When a lone In ad-atom on Ru(0001) is calculated with r2SCAN+rVV10 (remark: the program warned about an electronic state), the relative energy of the hcp site with respect to the fcc site is -0.043 eV.